Computed values

Within r²SCAN ΔSCF, a Ga atom (neighbours O at 1.88, 1.92, 1.97 and 2.05 Å; H at 1.63 Å; nearest metal Zn at 2.97 Å; 1.63 Å from the defect) at an O vacancy holding one H (charge -1; as H on metal; the missing O was bonded to 2 Ga and 1 Zn; nearest metals In at 2.0 Å, In at 2.1 Å, In at 2.4 Å, Ga at 2.8 Å and Ga at 3.5 Å) in amorphous InGaZnO4 (remark: not checked against measurements; a learned potential made the glass; it may ionize in a larger cell; metals trap two of the electrons, and in HSE06 such forms are almost never as stable as charge +1; without the cell's charged background, about 0.2 eV higher per unit of positive charge) is found to have a ΔEB(Ga 2p) with respect to the pristine-film Ga average of -0.46 eV.
Within HSE06 ΔSCF on r²SCAN geometries, a Ga atom (neighbours O at 1.83, 1.86, 1.87 and 1.89 Å; nearest metal Ga at 3.09 Å; 2.32 Å from the defect) at interstitial H (charge +1; as a hydroxyl; nearest metals Ga at 2.3 Å, Zn at 2.4 Å, Ga at 3.3 Å, Zn at 3.3 Å and Zn at 3.4 Å) in amorphous indium gallium zinc oxide with an atomic ratio of In:Ga:Zn = 1:3:2 (remark: not checked against measurements; a learned potential made the glass; without the cell's charged background, about 0.2 eV higher per unit of positive charge) is found to have a ΔEB(Ga 2p) with respect to the pristine-film Ga average of 0.77 eV.
A P–vacancy defect pair (P(N)–V(N)) in hexagonal GaN (charge +1, atom: Ga with 2 N at 1.95 to 1.96 Å and 1 P at 2.22 Å, 1.7 Å from the defect) was studied in r²SCAN ΔSCF (remark: such values missed their lab check, which had only other elements), where its binding-energy shift of the Ga 2p photoemission peak from its position in the defect-free material equals 0.35 eV, its initial-state contribution to the Ga 2p core-level shift relative to the perfect crystal equals 0.92 eV and its final-state term of the Ga 2p CLS (referenced to the defect-free bulk) equals -0.57 eV.
A Ga atom (with a share of the trapped electrons; neighbours O at 1.94, 1.95, 1.97 and 2.19 Å; nearest metal In at 2.81 Å; 1.69 Å from the defect) at an O vacancy holding one H (charge -1; as H on metal; the missing O was bonded to 3 In and 1 Zn; nearest metals Ga at 1.7 Å, In at 1.7 Å, In at 2.5 Å, In at 2.9 Å and Zn at 3.2 Å) in amorphous indium gallium zinc oxide with an atomic ratio of In:Ga:Zn = 4:1:1 was studied in LAK ΔSCF on r²SCAN geometries (remark: not checked against measurements; a learned potential made the glass; metals trap two of the electrons, and in HSE06 such forms are almost never as stable as charge +1; without the cell's charged background, about 0.2 eV higher per unit of positive charge), where its ΔEB(Ga 2p) with respect to the pristine-film Ga average equals -0.45 eV.
Within r²SCAN ΔSCF, a Ga atom (with a share of the trapped electrons; neighbours O at 1.84, 1.93 and 1.95 Å; nearest metal Zn at 2.34 Å; 1.53 Å from the defect) at an O vacancy (charge 0; the missing O was bonded to 1 Ga and 2 Zn; nearest metals Ga at 1.5 Å, Zn at 1.6 Å, Zn at 2.6 Å, Ga at 2.9 Å and Zn at 3.7 Å) in amorphous indium gallium zinc oxide with an atomic ratio of In:Ga:Zn = 1:3:6 (remark: not checked against measurements; a learned potential made the glass; includes a lasting rearrangement of the glass) is found to have a ΔEB(Ga 2p) with respect to the pristine-film Ga average of -0.91 eV.
A Ga atom (neighbours O at 1.85, 1.86 and 1.86 Å; H at 1.58 Å; nearest metal Zn at 2.89 Å; 1.58 Å from the defect) at interstitial H (charge -1; as H on metal; nearest metals Ga at 1.6 Å, Zn at 2.1 Å, Zn at 3.0 Å, In at 3.2 Å and Zn at 3.3 Å) in amorphous indium gallium zinc oxide with an atomic ratio of In:Ga:Zn = 1:1:2 was studied in LAK ΔSCF on r²SCAN geometries (remark: not checked against measurements; a learned potential made the glass; usually not the lowest form at this charge; includes a lasting rearrangement of the glass; without the cell's charged background, about 0.2 eV higher per unit of positive charge), where its ΔEB(Ga 2p) with respect to the pristine-film Ga average equals -0.20 eV.
A Ga atom (neighbours O at 1.85, 1.86 and 1.87 Å; H at 1.63 Å; nearest metal In at 3.02 Å; 1.63 Å from the defect) at an O vacancy holding one H (charge +1; as H on metal; the missing O was bonded to 1 In, 1 Ga and 1 Zn; nearest metals Zn at 1.8 Å, Ga at 2.0 Å, In at 2.7 Å, Zn at 3.3 Å and Zn at 3.4 Å) in amorphous In-Ga-Zn oxide (In:Ga:Zn = 5:1:6) was studied in r²SCAN ΔSCF (remark: not checked against measurements; a learned potential made the glass; without the cell's charged background, about 0.2 eV higher per unit of positive charge), where its ΔEB(Ga 2p) with respect to the pristine-film Ga average equals 0.15 eV.
Within HSE06 ΔSCF on r²SCAN geometries, a Ga atom (with a share of the trapped electrons; neighbours O at 1.93, 1.96 and 2.09 Å; nearest metal Ga at 2.57 Å; 3.83 Å from the defect) at an O vacancy holding one H (charge -1; as H on metal; the missing O was bonded to 3 Ga; nearest metals Ga at 1.8 Å, Ga at 1.9 Å, Ga at 2.4 Å, Ga at 3.3 Å and Ga at 3.6 Å) in a-Ga2O3 (remark: not checked against measurements; a learned potential made the glass; metals trap two of the electrons, and in HSE06 such forms are almost never as stable as charge +1; without the cell's charged background, about 0.2 eV higher per unit of positive charge) is found to have a ΔEB(Ga 2p) with respect to the pristine-film Ga average of -1.44 eV.
A Ga atom (neighbours O at 1.84, 2.00, 2.00 and 2.05 Å; H at 1.64 Å; nearest metal In at 3.29 Å; 1.64 Å from the defect) at an O vacancy holding one H (charge -1; as H on metal; the missing O was bonded to 1 In and 2 Ga; nearest metals In at 1.5 Å, Ga at 1.7 Å, Ga at 2.7 Å, Ga at 3.5 Å and In at 3.7 Å) in amorphous In-Ga oxide (In:Ga = 1:1) was studied in r²SCAN ΔSCF (remark: not checked against measurements; a learned potential made the glass; metals trap two of the electrons, and in HSE06 such forms are almost never as stable as charge +1; without the cell's charged background, about 0.2 eV higher per unit of positive charge), where its ΔEB(Ga 2p) with respect to the pristine-film Ga average equals 0.10 eV.
A Ga atom (neighbours O at 1.81, 1.82, 1.85 and 1.91 Å; nearest metal In at 3.05 Å; 3.91 Å from the defect) at interstitial H (charge +1; as a hydroxyl; nearest metals In at 2.8 Å, Ga at 2.9 Å, In at 2.9 Å, In at 3.1 Å and In at 3.1 Å) in amorphous In-Ga oxide (In:Ga = 3:1) was studied in HSE06 ΔSCF on r²SCAN geometries (remark: not checked against measurements; a learned potential made the glass; includes a lasting rearrangement of the glass; without the cell's charged background, about 0.2 eV higher per unit of positive charge), where its ΔEB(Ga 2p) with respect to the pristine-film Ga average equals 0.19 eV.
Within r²SCAN ΔSCF on HSE06 geometries, a Ga atom (bonded to 3 N at 1.86 to 1.88 Å; 0.0 Å from the defect's centre; 1.1 Å into the GaN from the interface at the Ga face (0001) of GaN) at a Ga dangling bond (backed by three N) (charge +1; 1.1 Å into the GaN from the interface at the Ga face (0001) of GaN) in a stack of Si3N4/GaN (polar faces) (remark: atoms' shifts narrowly missed their lab check; one small model of the interface) is found to have a ΔBE(Ga 2p) vs. the interior average of defect-free GaN of 1.24 eV.
A metal with a share of the trapped electrons at interstitial H (charge -1; with two electrons trapped on metals) in amorphous indium gallium zinc oxide with an atomic ratio of In:Ga:Zn = 1:2:1 was studied in r²SCAN ΔSCF (remark: not checked against measurements; a learned potential made the glass; without the cell's charged background, about 0.2 eV higher per unit of positive charge; some sites may ionize in a larger cell; most sites include a lasting rearrangement of the glass; most sites are probably less stable than at charge +1), where its mean Ga 2p core-level binding-energy shift over 8 Ga sites (relative to the Ga mean in the defect-free film) equals -0.54 eV, its minimum Ga 2p core-level binding-energy shift over 8 Ga sites (relative to the Ga mean in the defect-free film) equals -1.01 eV, its Ga 2p core-level binding energy shift relative to the Ga average in the defect-free film (maximum over 8 sites where the atom is Ga) equals -0.10 eV, its mean In 3d core-level binding-energy shift over 14 In sites (relative to the In mean in the defect-free film) equals -0.45 eV, its minimum In 3d core-level binding-energy shift over 14 In sites (relative to the In mean in the defect-free film) equals -0.90 eV and its In 3d core-level binding energy shift relative to the In average in the defect-free film (maximum over 14 sites where the atom is In) equals 0.06 eV.